First-principles data

Mo3Si (Pm-3n), N trapped at a vacancy of Mo, N next to 1 Si and 3 Mo / DFT (r2SCAN) / minimum N-Si distance 1.79 Å / minimum N-Mo distance 2.10 Å / distance from N to the nearest ideal Mo lattice site (vacant) 1.27 Å